Calculated properties

[r2SCAN+rVV10] tetragonal (P42/nmc) ZrO2 with Si on 12.5% of the cation sites, with the dopants filling adjacent cation planes in turn, normal to the polar phase's a axis, stress-free, Zr28Si4O64 cell (remark: the tetragonal cell is distorted, and is tetragonal only on average): mean Si charge state from Bader partitioning, positive for electron loss = 3.30 e, mean Zr charge state from Bader partitioning, positive for electron loss = 2.70 e, mean O charge state from Bader partitioning, positive for electron loss = -1.39 e
[PBE0-D3(BJ)/SMD//B3LYP-D4] SiH2(SiH3)-SiH3 + ClO⁻ reaction in water (Si–Si bond oxidation, silicon cluster model), 3 extra explicit H2O, [etchant] = 1 M, multistep oxidation pathway (remark: this method missed its lab check; the change with temperature is unreliable): base-10 logarithm of the per-bond Eyring rate in s⁻¹ at 80 °C and an etchant concentration of 1 mol L⁻¹ = 3.2
[r2SCAN+rVV10] HI on clean CoSi2(111) with a Si-Co-Si trilayer termination, coverage 0.91 per nm², reacted: split into I (on Co and Si) and H (on Co), 1 I-H bond opened (remark: not checked against measurements; other products may be lower): adsorption energy of the reacted state relative to the gas-phase molecule (negative if exothermic) = -2.22 eV
[RPBE] vacancy on the bcc Mo(111) surface, unreconstructed (remark: not checked against measurements; this ideal face wouldn't be stable in equilibrium): formation energy relative to the bulk = 0.59 eV
[DFT (r2SCAN)] a-In–Ga–Zn–O with cation ratio In:Ga:Zn = 2:2:1, O atom (bonded to 3 Zn; 3.11 Å from the defect) at interstitial H (charge -1; as H on metal; nearest metals Zn at 1.7 Å, Ga at 1.7 Å, Ga at 3.1 Å, Ga at 3.4 Å and Zn at 3.5 Å) (remark: such values missed their lab check; a learned potential made the glass; usually not the lowest form at this charge): oxygen-17 quadrupolar coupling C_Q = 4.50 MHz, EFG asymmetry parameter η = 0.18
[PBE0-D3(BJ)//ωB97X-D3(BJ)] the gas-phase dissociative ionization e⁻ + (CF3CO)2O → CF3C(O)OC(O)CF2⁺ (rearranged) + F + 2 e⁻, parent molecule: trifluoroacetic anhydride: thermochemical threshold at 0 K = 12.79 eV
[HSE06 on r2SCAN+rVV10 geometries] wurtzite GaN with 4.17% Zn and 2.08% Ta on the cation sublattice, 0 GPa, Ga45Zn2TaN48 quasirandom supercell, single configuration (remark: this method missed its lab check): calculated electronic band gap (counting any defect levels) = 3.04 eV
[RPBE//r2SCAN+rVV10] α-cristobalite SiO2(101) with single silanols (one OH per surface Si) at 4.9 per nm², reaction O-SiMe2(NMe2)* + N2H4 → O-SiMe2(NHNH2)* + HNMe2 (co-reactant's ligand exchange; following O-H* + SiMe2(NMe2)2 → O-SiMe2(NMe2)* + HNMe2; the grafted Si is bonded to one O of the surface), 1.63 nm² supercell (remark: r2SCAN+rVV10 missed its lab check on barriers; a higher saddle may lie on the way): activation barrier relative to the adsorbed state = 1.56 eV, ETS relative to separated reactants = 1.21 eV, reverse reaction barrier relative to the adsorbed product state = 1.10 eV
[r2SCAN-D4//ωB97X-D3(BJ)] BO⁻ formation through loss of neutral OH in DEA to gaseous BO(OH) (remark: not checked against measurements): thermochemical threshold at 0 K = 3.61 eV
[B2GP-PLYP-D3(BJ)//ωB97X-D3(BJ)] the gas-phase ion-pair formation e⁻ + HfFCl3 → HfCl3⁺ + F⁻ + e⁻ (remark: not checked against measurements): thermochemical threshold at 0 K = 11.25 eV
[r2SCAN+rVV10] gaseous GaFBr2: energy change on forming the dimer from two monomers, per dimer = -1.71 eV
[HSE06+rVV10 on r2SCAN+rVV10 geometries] one Rh atom on a free-standing trigonal-prismatic (1H) MoTe2 monolayer missing one Te atom from its upper face (remark: the same calculation in r2SCAN+rVV10 missed its lab check): E_bind at the most favourable binding site, free-atom reference, positive when bound = 4.98 eV, ETS − E_free atom for penetration through the sheet = -2.19 eV, most favorable site energy, adatom on the perfect sheet as reference = -2.18 eV, relative energy of the pass-through transition state (zero: adatom on pristine sheet) = 0.61 eV
[LAK on r2SCAN geometries] a-In–Ga–Zn–O with cation ratio In:Ga:Zn = 4:2:3, O atom (neighbours Zn at 1.98 Å (which has 4 O), Zn at 2.01 Å (5 O), In at 2.13 Å (5 O), In at 2.24 Å (5 O); 2.95 Å from the defect) at an O vacancy (charge +1; the missing O was bonded to 4 In; nearest metals In at 2.2 Å, In at 2.3 Å, In at 2.4 Å, In at 2.5 Å and In at 3.2 Å) (remark: not checked against measurements; a learned potential made the glass; it may ionize in a larger cell; this form is never the stable one in HSE06): A_iso(¹⁷O) = -49.2 MHz, smallest-magnitude ¹⁷O A-tensor principal component = -42.5 MHz, ¹⁷O hyperfine coupling Ayy (intermediate-magnitude principal value) = -42.6 MHz, principal value of A(¹⁷O) with the largest magnitude = -62.5 MHz
[DD-PBE0 on HSE06 geometries] beta-silicon nitride, silicon-site yttrium, charge -2, spin 1/2, about Cs symmetry, nucleus: Si with 4 N at 1.70 to 1.74 Å, 5.29 Å from the atom with the most spin, mean of 2 alike (remark: this charge is never the stable one; the isotropic part lacks core polarization): isotropic HFCC of ²⁹Si = -9.50 MHz, anisotropic ²⁹Si hyperfine constant b (A∥ = a + 2b) = -0.76 MHz
[rev-vdW-DF2] the reaction Zr(N(CH3)2)* + H* → Zr* + HN(CH3)2* on Si-terminated ZrSi2(021) (axes c < a < b) (remark: this method missed its lab check): activation barrier with respect to the separately adsorbed reactants = 2.15 eV
[r2SCAN+rVV10] antipolar o-Hf0.5Zr0.5O2 (Pbca) with Ti substituted at 18.8% of the cation sites, 0 GPa, Hf13Zr13Ti6O64 quasirandom supercell, single configuration: effective number of nearest neighbors of O = 3.4, average bond length of O = 2.110 Å
[ωB97M-V//ωB97X-D3(BJ)] gaseous MoCpH(CO)2, name: dicarbonyl(cyclopentadienyl)hydridomolybdenum (remark: not checked against measurements; a ground state's spin is unsure): ionization energy without geometry relaxation = 7.39 eV, adiabatic ionization potential = 7.05 eV, VEA = 1.26 eV, electron affinity E(optimized neutral) − E(optimized anion) = 1.77 eV
[harmonic transition-state theory on rev-vdW-DF2] surface reaction CH3C(C)CH* + O* ⟶ CH3C(C)C* + OH* on the Ru(0001) slab (remark: this method missed its lab check on barriers): log10 k_fwd (s⁻¹ per site, unit coverages) at 200 °C = -3.7, log10 k_fwd (s⁻¹ per site, unit coverages) at 300 °C = -0.7, log10 k_fwd (s⁻¹ per site, unit coverages) at 400 °C = 1.4, log10 of the backward rate constant in site⁻¹ s⁻¹ at 300 °C and unit coverages = 5.7
[transition-state theory on r2SCAN+rVV10] disordered RuO2 layer on Ru(0001), with 3.8 OH per nm² (a model of ruthenium's native oxide), reaction HfCl4 → HfCl3* + Cl* at a full inhibitor layer of bis(dimethylamino)dimethylsilane (bound by SiMe2(NMe2)2 + H* → SiC4H12N* + C2H7N; 1.9 per nm²), less one molecule per cell,, 1.57 nm² cell, gas at 10 Pa (remark: not checked against measurements; one patch of a glass that a learned potential made; with estimated vibrations): Arrhenius activation energy for reaction from the adsorbed state (250 °C) = 0.06 eV, log10 of the pre-exponential factor for the reaction from the adsorbed state in s⁻¹ at 250 °C = 13.1, common logarithm of the forward reaction rate coefficient (per second, from the adsorbed state) at 250 °C = 12.6, log10 of the reverse rate constant in s⁻¹ at 250 °C = 3.4, lg of the reactive collision probability at the surface at 250 °C = 0.0
[hybrid DFT (HSE06)] hafnon (hafnium silicate), missing silicon atom, net spin moment: 1 μB for charge -3, 0 μB for charge -4, metastable defect configuration for charge -3 (remark: one charge is never the lowest (negative U); an unsure charge correction; such values missed their lab check): emission FWHM at 0 K for electron capture in charge state -3 = 0.61 eV, 0 K emission peak width (FWHM) for capture of a VBM hole by the -4 charge state = 0.44 eV
[r2SCAN+rVV10] monoclinic HfO2(-111) ALD starting surface with 2.3 terminal hydroxyls and 2.3 bridging hydroxyls (OH) per nm², reaction O-H* + AlMe3 → O-AlMe2* + CH4 (first ligand exchange), 1.31 nm² supercell: interatomic distance of the newly created Al-O bond in the reaction product = 1.82 Å
[r2SCAN+rVV10] a free-standing (101) film of 16 cation layers cut from polar orthorhombic (Pca21) Hf0.5Zr0.5O2, polar axis c, Hf and Zr in alternate planes, bare (remark: not checked against measurements; it may have no barrier to the lower form; only metastable): average metal–oxygen bond distance for O bonded to 2 cations at the positively poled surface = 2.00 Å, average Bader charge on O atoms bonded to 2 cations at the positively polarized surface = -1.25 e, average metal–oxygen bond distance for O bonded to 3 cations at the positively poled surface = 2.14 Å, average Bader charge on O atoms bonded to 3 cations at the positively polarized surface = -1.32 e
[ωB97M-V//ωB97X-D3(BJ)] the gas-phase dissociation AcOnBu⁺ (rearranged) → CH3CH2CH2CH2OCO + CH3⁺, parent molecule: butyl acetate (remark: not checked against measurements): ΔE_diss(0 K) = 4.89 eV
[r2SCAN+rVV10] a free-standing (001) film of 5 cation layers cut from polar orthorhombic (Pca21) ZrO2, polar axis c, bare, faces named by its polarization as cut (remark: not checked against measurements): E_rel of the parent crystal (reference: bulk monoclinic P21/c) = 34.8 meV per cation